Calculated properties

- Hf on Mo's site beside O on S's site in free-standing monolayer 2H-MoS2: hybrid DFT (HSE06) (remark: such sites, shapes and spins missed their lab check) shortest O–Mo bond length, charge state -1 2.04 angstrom, Bader charge of O for the defect in charge state -1 -1.16 e, μ_spin, net, at charge -2 0.0 μ_B, shortest Hf–O bond length, charge state -2 2.09 angstrom, Bader charge of Hf for the defect in charge state -2 2.06 e, shortest O–Mo bond length, charge state -2 2.04 angstrom